At the DFT (PBEsol) level, the (100) surface of orthorhombic Si5CGe4 (Imm2) (d_slab = 5.6 Å) shows an average distance from each atom to its closest neighbor of 2.183 Å, a vertical distance between the film's topmost and bottommost nuclei of 4.675 Å and a shortest interatomic distance d_min of 1.792 Å.
At the DFT (PBE) level, the (0001) surface of hexagonal Hg3Li (P6_3/mmc) (d_slab = 9.6 Å) shows an average distance from each atom to its closest neighbor of 3.063 Å, a vertical distance between the film's topmost and bottommost nuclei of 7.797 Å and a shortest interatomic distance d_min of 2.906 Å.
According to DFT (PBE), the (010) surface of sinoite (Si2N2O) (d_slab = 11.1 Å) has an average distance from each atom to its closest neighbor of 1.669 Å, a vertical distance between the film's topmost and bottommost nuclei of 9.798 Å and a shortest interatomic distance d_min of 1.619 Å.
According to DFT (PBEsol), the (110) surface of tetragonal CoAuAgGa (P4mm) (d_slab = 8.2 Å) has an average distance from each atom to its closest neighbor of 2.509 Å, a vertical distance between the film's topmost and bottommost nuclei of 6.625 Å and a shortest interatomic distance d_min of 2.298 Å.
At the PBE+D3(BJ) level, an isolated sheet of rhombohedral NiTe (R-3m) (thickness 1 layer) shows an average distance from each atom to its closest neighbor of 2.490 Å, a vertical height h between the lowest and highest atoms of 3.765 Å and a unit-cell edge length a of 3.773 Å.
At the DFT (PBEsol) level, the (110) surface of tetragonal HfTi2N3 (I4/mmm) (d_slab = 8.7 Å) shows an average distance from each atom to its closest neighbor of 2.056 Å, a vertical distance between the film's topmost and bottommost nuclei of 6.650 Å and a shortest interatomic distance d_min of 1.988 Å.
At the rev-vdW-DF2 level, an isolated sheet of BiI3-type VBr3 (thickness 1 layer) shows an average distance from each atom to its closest neighbor of 2.527 Å, a vertical height h between the lowest and highest atoms of 2.916 Å and a unit-cell edge length a of 6.470 Å.
At the PBE+D3(BJ) level, an isolated sheet of edgarbaileyite (Hg6Si2O7) (2 monolayers) shows an average distance from each atom to its closest neighbor of 1.842 Å, a vertical height h between the lowest and highest atoms of 7.119 Å and an average interlayer spacing of 3.709 Å.
According to DFT (PBEsol), the (010) surface of monoclinic AuGaO3 (Cc) (d_slab = 6.3 Å) has an average distance from each atom to its closest neighbor of 1.883 Å, a vertical distance between the film's topmost and bottommost nuclei of 4.881 Å and a shortest interatomic distance d_min of 1.793 Å.
According to r2SCAN+D3(BJ), an isolated sheet of monoclinic HfTaTe4 (P2/m) (thickness 1 layer) has an average distance from each atom to its closest neighbor of 2.822 Å, a vertical height h between the lowest and highest atoms of 3.584 Å, a unit-cell edge length a of 3.823 Å and a cell parameter along the b axis of 6.628 Å.
According to DFT (PBEsol), the (010) surface of orthorhombic InGaAlP3 (Imm2) (d_slab = 7.9 Å) has an average distance from each atom to its closest neighbor of 2.373 Å, a vertical distance between the film's topmost and bottommost nuclei of 6.475 Å and a shortest interatomic distance d_min of 2.329 Å.
According to PBE+D3(BJ), a sheet of HfZr2VSe8 (C2/m) (1 layer) has an average distance from each atom to its closest neighbor of 2.599 Å, a vertical height h between the lowest and highest atoms of 3.273 Å, a unit-cell edge length a of 6.298 Å and a cell parameter along the b axis of 7.291 Å.
At the DFT (PBEsol) level, the (110) surface of CoSi2 (P4/mmm) (5.7 Å film) shows an average distance from each atom to its closest neighbor of 2.283 Å, a vertical distance between the film's topmost and bottommost nuclei of 4.062 Å and a shortest interatomic distance d_min of 2.231 Å.
At the DFT-LDA level, the (100) surface of RbGaF4 (I-4m2) (14.8 Å film) shows an average distance from each atom to its closest neighbor of 1.962 Å, a vertical distance between the film's topmost and bottommost nuclei of 13.95 Å and a shortest interatomic distance d_min of 1.812 Å.
At the DFT (PBEsol) level, the (001) surface of FeSi-type CrSi (d_slab = 6.8 Å) (remark: doubtful) shows an average distance from each atom to its closest neighbor of 2.300 Å, a vertical distance between the film's topmost and bottommost nuclei of 5.395 Å and a shortest interatomic distance d_min of 2.185 Å.
At the DFT (PBE) level, the (010) surface of orthorhombic SnGeN2 (Ima2) (d_slab = 3.9 Å) shows an average distance from each atom to its closest neighbor of 1.883 Å, a vertical distance between the film's topmost and bottommost nuclei of 2.263 Å and a shortest interatomic distance d_min of 1.741 Å.
At the r2SCAN meta-GGA level, an isolated sheet of W2MoTeS3Se2 shows an average distance from each atom to its closest neighbor of 2.465 Å, a vertical height h between the lowest and highest atoms of 3.658 Å, a unit-cell edge length a of 3.287 Å, a cell parameter along the b axis of 17.01 Å, an avg. distance from S to its 3 NNs of 2.414 Å and an avg. distance from Te to its 3 NNs of 2.713 Å.
At the DFT (PBEsol) level, the (001) surface of orthorhombic PdGe (d_slab = 9.3 Å) shows an average distance from each atom to its closest neighbor of 2.488 Å, a vertical distance between the film's topmost and bottommost nuclei of 8.311 Å and a shortest interatomic distance d_min of 2.464 Å.
At the DFT (PBEsol) level, the (110) surface of cubic NiSi2 (Fm-3m) (d_slab = 7.6 Å) shows an average distance from each atom to its closest neighbor of 2.311 Å, a vertical distance between the film's topmost and bottommost nuclei of 5.695 Å and a shortest interatomic distance d_min of 2.272 Å.
According to PBE+D3(BJ), a sheet of BaSnF4 (P4/nmm) (1 layer) has an average distance from each atom to its closest neighbor of 2.348 Å, a vertical height h between the lowest and highest atoms of 8.297 Å and a unit-cell edge length a of 4.407 Å.
According to DFT (PBEsol), a slab cut parallel to the (11-20) plane of LiInS2 (≈8-Å-thick layer with the outermost S substituted by O, indices in the ordered crystal's lattice basis) has an average distance from each atom to its closest neighbor of 2.202 Å, a vertical height h between the lowest and highest atoms of 6.662 Å and a substituent–host nearest-neighbor distance in the film of 1.829 Å.
According to PBE+D3(BJ), an isolated sheet of monoclinic ZrMo3Se3Te5 (Pm) (thickness 1 layer) has an average distance from each atom to its closest neighbor of 2.646 Å, a vertical height h between the lowest and highest atoms of 10.70 Å, a unit-cell edge length a of 3.439 Å and a cell parameter along the b axis of 6.149 Å.
According to DFT (PBE), the (100) surface of tetragonal PdNiGe (P4/nmm) (d_slab = 9.1 Å) has an average distance from each atom to its closest neighbor of 2.412 Å, a vertical distance between the film's topmost and bottommost nuclei of 7.373 Å and a shortest interatomic distance d_min of 2.351 Å.
According to DFT (PBE), the (100) surface of Ga2AlSb3 (Imm2) (6.6 Å film) has an average distance from each atom to its closest neighbor of 2.688 Å, a vertical distance between the film's topmost and bottommost nuclei of 4.927 Å and a shortest interatomic distance d_min of 2.674 Å.
At the DFT (PBEsol) level, the (110) surface of cubic MnFe (Pm-3m) (d_slab = 5.9 Å) shows an average distance from each atom to its closest neighbor of 2.359 Å, a vertical distance between the film's topmost and bottommost nuclei of 3.836 Å and a shortest interatomic distance d_min of 2.351 Å.
At the DFT (PBEsol) level, the (100) surface of CoCuO4 (Cmmm) (6.0 Å film) shows an average distance from each atom to its closest neighbor of 1.804 Å, a vertical distance between the film's topmost and bottommost nuclei of 5.481 Å and a shortest interatomic distance d_min of 1.724 Å.
According to DFT (PBE), the (010) surface of monoclinic Zr3Ti2VC6 (C2/m) (d_slab = 4.8 Å) has an average distance from each atom to its closest neighbor of 2.152 Å, a vertical distance between the film's topmost and bottommost nuclei of 3.126 Å and a shortest interatomic distance d_min of 2.113 Å.
At the r2SCAN meta-GGA level, the (001) surface of B1 InN (d_slab = 4.7 Å) shows an average distance from each atom to its closest neighbor of 2.304 Å, a vertical distance between the film's topmost and bottommost nuclei of 2.321 Å and a shortest interatomic distance d_min of 2.304 Å.
At the DFT (PBE) level, an isolated sheet of PbBrCl shows an average distance from each atom to its closest neighbor of 2.980 Å, a vertical height h between the lowest and highest atoms of 3.402 Å, a unit-cell edge length a of 7.666 Å, a cell parameter along the b axis of 13.28 Å, an avg. distance from Br to its 3 NNs of 3.077 Å and an avg. distance from Cl to its 3 NNs of 2.939 Å.
At the DFT (PBE) level, the (110) surface of orthorhombic ZrTiGe2Si2 (F222) (d_slab = 4.4 Å) shows an average distance from each atom to its closest neighbor of 2.566 Å, a vertical distance between the film's topmost and bottommost nuclei of 2.972 Å and a shortest interatomic distance d_min of 2.493 Å.
According to DFT (PBEsol), a slab cut parallel to the (001) plane of NiP2 (t ≈ 14 Å, outermost P atoms replaced with As) has an average distance from each atom to its closest neighbor of 2.199 Å, a vertical height h between the lowest and highest atoms of 12.13 Å and a substituent–host nearest-neighbor distance in the film of 2.261 Å.
At the DFT (PBE) level, the (11-20) surface of PtCu (P-6m2) (4.1 Å film) shows an average distance from each atom to its closest neighbor of 2.544 Å, a vertical distance between the film's topmost and bottommost nuclei of 2.618 Å and a shortest interatomic distance d_min of 2.455 Å.